Simulation summary

Within r2SCAN meta-GGA, the (111) surface of Na6HgBi5 [Cmmm] (remark: perhaps lowered by a distortion) is found to have a surface energy σ of 0.32 J m-2.
Ca2V3O8 [C2/m] was studied in r2SCAN+U+rVV10 (remark: without scattering by spins), where its r2SCAN+U phonon thermal conductivity in the a direction at room temperature from Boltzmann transport theory equals 6.09 W/mK, its r2SCAN+U phonon thermal conductivity in the b direction at room temperature from the Boltzmann transport equation equals 6.22 W/mK, its κ_ph ∥ c (300 K, BTE, r2SCAN with Hubbard U) equals 6.98 W/mK, its average κ_L at room temperature without isotope scattering (r2SCAN+U, phonon BTE) equals 6.51 W/mK and its r2SCAN+U Boltzmann-transport lattice thermal conductivity κ_l along the highest-κ direction at room temperature equals 7.20 W/mK.
Ba4In2O [I41/amd] was studied in r2SCAN meta-GGA, where its formation enthalpy equals -1.16 eV per atom.
Within r2SCAN meta-GGA, Sc6S5 [C2/m] is found to have a formation enthalpy of -1.93 eV per atom.
Ag5Zn4Al [P4/mmm] was studied in r2SCAN meta-GGA, where its volume equals 15.6 Å³/atom.
GaMoO3 [C2/c] was studied in r2SCAN+U, where its phonon mean free path at 50% cumulative lattice thermal conductivity at room temperature (BTE, r2SCAN+U) equals 106.4 nm, its relative weight of four-phonon processes in the scattering of heat-conducting phonons at room temperature (r2SCAN+U Boltzmann transport) equals 9.6 % and its gain in phonon thermal conductivity at room temperature with a single isotope per element (r2SCAN with a Hubbard U) equals 1.59 %.
CuSe3Br [Pmna] was studied in derived from AMSET without the carriers' screening of phonons (r2SCAN's bands fitted to HSE06's, with spin-orbit coupling), and from the phonons' Boltzmann equation (r2SCAN+rVV10), where its maximum p-type thermoelectric figure of merit at 900 K (κ_L scaled from 300 K) equals 0.83.
Within r2SCAN meta-GGA, the (110) surface of IrSi [P213] is found to have a surface energy σ of 1.61 J m-2.